| crystal | space group | case | theory | remark | result | observed |
|---|---|---|---|---|---|---|
| NiPt | P2/m | +3% uniaxial strain along [001], other dimensions held | vdW-DF2 | - | net magnetic moment μ 0.5 μB per atom | unstrained NiPt (disordered, Fm-3m): saturation moment per atom = 0.25 μB (disordered, vibrating sample magnetometer) |
| MnFe4Pt3 | Pm | -2% biaxial strain in the (001) plane | hybrid DFT (HSE06) | - | DOS within ~0.4 eV of EF 0.318 states/eV per atom; largest local spin magnetic moment μ_spin 3.868 μ_B | - |
| Cr2V3C2N3 | No. 160 | - | DFT (PBEsol) | - | net magnetic moment μ 0.4 μB per atom | - |
| AgAl2S4 | P-42m | +1.5% biaxial strain in the (001) plane, other dimensions held | DFT (r2SCAN) | - | DOS within ~0.2 eV of EF 0.673 states/eV per atom; energy relative to the unstrained structure 3.711 meV atom⁻¹; average of the two in-plane principal stresses (tension taken as positive) 1.645 GPa | - |
| Al6NbTa | No. 38 | - | hybrid DFT (HSE06) | doubtful: it includes the strain energy of another functional's geometry | enthalpy of formation -0.5 eV atom⁻¹ | - |
| Ni4Pt2Pd | No. 12 | - | DFT (r2SCAN) | - | volume 13 Å3/atom | - |
| C12H4F4Cl2O2 | No. 2 | - | rVV10 | - | minimum optical phonon frequency ω_min at the Γ point (imaginary modes negative) 34.77 cm^-1 | - |
| InMoHf2 | No. 123 | - | PBEsol+DMFT | - | largest paramagnetic-state d-shell local moment at long times 0.078 μ_B; max. d-shell μ_inst 1.678 μ_B; effective mass enhancement 1.044 | - |